Simulation summary

Task: estimate the r²SCAN result for a free-standing (10-10) slab, 0.79 nm thick, of hexagonal niobium disilicide (NbSi2) (P6222, no. 180) (11 atomic layers, symmetric Si termination, as-cut d_12 = 0.66 Å to the subsurface Si layer, T = 300 K, I ∥ [0001]) (remark: not checked against measurements).
Answer: G_ball/W (ΔE_F = -0.2 eV) 4.56 G₀/nm, G_ball/W (ΔE_F = -0.1 eV) 2.78 G₀/nm, G_ball/W (ΔE_F = +0.1 eV) 3.47 G₀/nm and G_ball/W (ΔE_F = +0.2 eV) 3.40 G₀/nm

Q: What does PBEsol on HSE06 geometries give for the (C_O–Sr_Zr) defect complex in monoclinic zirconium oxide (charge -1, spin 1/2, on the O site with 3 Zr at a mean 2.09 Å, about C1 symmetry, nucleus: Sr with 6 O at 2.29 to 2.50 Å, part of the defect, 2.9 Å from the atom with the most spin)?
A: The ⁸⁷Sr quadrupolar coupling constant C_Q is 64.7 MHz and the N↑ − N↓ in the atom's Voronoi cell is 0.004 electrons.

Q: What does r2SCAN-D4/SMD//B3LYP-D4 with 12 explicit outer waters give for the reaction [Co(C2O4)(H2O)4]⁺ + C2O4²⁻ ⇌ [Co(C2O4)2(H2O)2]⁻ + 2 H2O in aqueous solution (ligand, in any protonation state: oxalate) (remark: the same calculation in ωB97M-V/SMD missed its lab check; the method's mean absolute error on like measurements is 2.9 log units)?
A: The log10 of the association constant at 25 °C is 13.2.

Task: estimate the r2SCAN+rVV10 result for an F atom (in F5W; bonded to W; F-W 1.87 Å) of the adsorbed product of the step WF6 → WF5* + F* on bare GaAs (110) substrate (adsorbate coverage of 0.74 per nm²) (remark: the product may have lower forms).
Answer: height above the topmost non-hydrogen atom of the adsorbate-free surface 3.0 Å